Simulation summary

Crystal, Space group, Method, Result
Hf4In2CN, "P-3m1, no. 164", DFT-r2SCAN, elastic constant (C11) 268 GPa; elastic constant (C12) 53.7 GPa; elastic constant (C13) 109 GPa; elastic constant (C33) 232 GPa; elastic constant (C44) 98.0 GPa; elastic constant (C14) 1.3 GPa
NbSeO5, "P1, no. 1", r2SCAN+rVV10, elastic constant (C44) 55.3 GPa; elastic constant (C55) 47.3 GPa; elastic constant (C66) 14.0 GPa; elastic constant (C14) -2.6 GPa; elastic constant (C15) -3.4 GPa; elastic constant (C16) 8.7 GPa
MnPd3Pt4, "C2/m, no. 12", DFT-r2SCAN, elastic constant (C11) 319 GPa; elastic constant (C12) 155 GPa; elastic constant (C13) 152 GPa; elastic constant (C22) 328 GPa; elastic constant (C23) 172 GPa; elastic constant (C33) 349 GPa
C8H5N5, "P-1, no. 2", r2SCAN+rVV10, elastic constant (C11) 18.1 GPa; elastic constant (C12) 11.8 GPa; elastic constant (C13) 9.3 GPa; elastic constant (C22) 24.1 GPa; elastic constant (C23) 7.7 GPa; elastic constant (C33) 21.5 GPa